Si(100)-(2×1), with one H on each dimer atom, etch step (*Si)2(*SiH)CH + HCl(g) → (*Si)(*SiH)CH2 + *SiCl (HCl breaking the C-Si back bond; C in place of the reacting Si atom), 1.18 nm² cell | HSE06-D3(BJ)//r2SCAN+rVV10 (remark: not checked against measurements) | binding energy of the reactant to the surface (negative if bound): -0.28 eV | reaction energy ΔE_r (product relative to isolated reactants): -0.38 eV
α-cristobalite SiO2(101) with 4.9 single silanols per nm², etch step (*O)3SiF + H2O(g) → (*O)2SiF(OH) + *OH (H2O breaking the Si-O back bond), 1.63 nm² cell | RPBE//r2SCAN+rVV10 (remark: not checked against measurements) | initial-state adsorption energy E_ads (negative values indicate binding): -0.34 eV | ΔE from the separated reactants to the product: 1.11 eV | product energy relative to the isolated reactants, at the most favourable site found: 0.29 eV